Computed values

We ran rev-vdW-DF2 on the band of the symmetric C-H stretch of CH3 bonded to O (2 modes per cell) at the reacting site after the step O-Hf(OMe)3* + H2S → O-Hf(OMe)2(SH)* + MeOH (earlier: Hf(OMe)4 monomer binds at O-H and loses OMe as MeOH) on hydroxylated α-cristobalite SiO₂(101) (single silanols, 4.9 OH/nm²) (1.6 nm² cell) (remark: not checked against measurements; the product may have lower forms) and found that its infrared intensity (per cell, field normal to the surface) is 28 km/mol.